Calculated properties

YAlN$_{2}$ (#123); PBE; electron effective mass m* 0.07 m₀
InAl$_{5}$N$_{5}$P (#156); PBEsol; incompressibility 153 GPa
Zr2SSe3, sheet, on the lattice of Sn2SSe3; PBE; electron affinity χ 5.17 eV
CdZnSe2 (P3m1), -3% uniaxial strain along [1-100]; PBEsol; ΔE vs. the undeformed cell 3.949 meV per atom; uniaxial stress (tension positive) -1.550 GPa
La$_{3}$V$_{3}$Tl$_{2}$C$_{2}$ (#115); PBE; magnetic moment per atom 0.57 μ_B/atom
Fe$_{6}$Co$_{5}$Ni (#47), under uniaxial strain of -1.6% in the [010] direction; MACE-MPA-0 (machine-learned potential); ΔE vs. the undeformed cell 1.460 meV per atom; uniaxial stress (tension positive) -2.538 GPa
BaSnO$_{2}$ (#160); PBE; density 5.472 g cm⁻³; lattice parameter a 4.217 Å; unit cell dimension c 17.02 Å; avg. NN distance at the Sn site (4 neighbors) 2.337 Å
In$_{3}$B$_{5}$N$_{8}$ (#25); PBEsol; theoretical bandgap 0.31 eV
Ni (Fm-3m), spins ferromagnetic; PBEsol; lattice parameter a 3.463 Å; density 9.388 g cm⁻³; mean distance to the closest neighbouring atom 2.449 Å [observed: Ni (Fm-3m): a = 3.52 Å, density 8.9 g/cm³ (fibre)]
ordered InP$_{0.25}$As$_{0.75}$ (#160); PET-OMat-S (machine-learned potential); ΔH$_{f}$ -0.23 eV/atom
Sr$_{2}$Mn$_{2}$O$_{5}$ (#55), (010)-plane biaxial strain: -0.75%; r²SCAN (remark: not the ground state); magnetic moment per atom 0.89 μ_B/atom
MgSbF$_{5}$ (#14), +1.6% biaxial strain parallel to (010), zero out-of-plane strain; PET-MAD-S 1.6 (machine-learned potential); ΔE vs. the undeformed cell 2.149 meV per atom; direction-averaged in-plane stress σ$_{ip}$ (positive for tension) 1.540 GPa
CuSn3O4, sheet, +6% uniaxial strain in its plane, at right angles to a shortest lattice vector; PBEsol+D3; density of electronic states g(E) within roughly 0.2 eV on either side of the Fermi level 0.327 states/eV per atom; highest spin magnetic moment among all atomic sites 0.006 Bohr magnetons
Ni$_{3}$AgAl$_{4}$ (#65), (001)-plane biaxial strain: -1.5%; PBEsol; lattice parameter a 5.970 Å; b-axis length 11.66 Å; unit cell dimension c 2.898 Å; density 6.453 g cm⁻³; mean distance to the closest neighbouring atom 2.508 Å; minimum first-shell distance around Ni 2.479 Å
LaTe$_{2}$I$_{2}$, atomically thin sheet; r2SCAN+SOC; theoretical direct band gap 1.424 eV
FeCoPtNi (#47); r²SCAN; density of electronic states g(E) within roughly 0.2 eV on either side of the Fermi level 0.465 states/eV per atom; mean Fermi speed 4.616 10⁵ m/s; spin polarisation in the vicinity of the Fermi level -37.28 %; highest spin magnetic moment among all atomic sites 3.140 Bohr magnetons
WCo$_{3}$GeSi$_{3}$ (#146); MACE-MPA-0 (machine-learned potential); second-order elastic constant C$_{44}$ 92.16 GPa
LaYB$_{6}$C$_{6}$ (#160); PBEsol; density of electronic states g(E) within roughly 0.4 eV on either side of the Fermi level 0.199 states/eV per atom
Y$_{3}$NbO$_{7}$ (#65); PBE; ΔH$_{f}$ -3.31 eV/atom
H$_{4}$CoO$_{2}$BrCl (#8); PBE+U; magnetic moment per atom 0.33 μ_B/atom
Pb$_{2}$GeSiO$_{8}$ (#6); HSE06 (remark: doubtful: the step to a band edge, which was taken from another method's bands, may not hold here); theoretical direct band gap 1.321 eV
ScGa$_{2}$AlN$_{4}$ (#111); PET-OMat-S (machine-learned potential); incompressibility 160 GPa
ordered MgS$_{0.5}$Te$_{0.5}$ (#186); PBEsol; density 3.146 g cm⁻³; mean distance to the closest neighbouring atom 2.532 Å; lattice parameter a 4.277 Å; unit cell dimension c 13.88 Å; avg. NN distance at the Mg site (4 neighbors) 2.623 Å
TiSSe, atomically thin sheet, constrained to the MoSSe lattice; PBE; density of electronic states g(E) within roughly 0.2 eV on either side of the Fermi level 0.411 states/eV per atom